Simulation summary

r2SCAN run on Pb3Y2Sn3S12 in Pmc21 finished: distance to the next valence band = 0.00 eV
r2SCAN run on Rb3CoRh2Se6 in C2/m, monoclinic finished: distance to the next valence band = 0.14 eV